First-principles data

formula & symmetry & method & remark & result \\
\hline
Au3NbTe4 & P-43m & HLE17 & - & orientationally averaged effective hole mass (harmonic average) 0.429 m0 \\
Li4BaSb2 & No. 166 & DFT (PBEsol) & - & orientationally averaged effective hole mass (harmonic average) 0.319 m0; arithmetic mean of the Voigt and Reuss shear moduli 24.48 GPa; aggregate Young's modulus Y (VRH) 58.17 GPa; C11 73.37 GPa; C12 12.90 GPa \\
InAl2P2Sb & No. 44 & DFT (PBEsol) & doubtful: the gap is so narrow that the bands may be inverted & orientationally averaged effective hole mass (harmonic average) 0.390 m0 \\
BaCaBiAsO6 & No. 146 & SOGGA11 & - & orientationally averaged effective hole mass (harmonic average) 1.334 m0 \\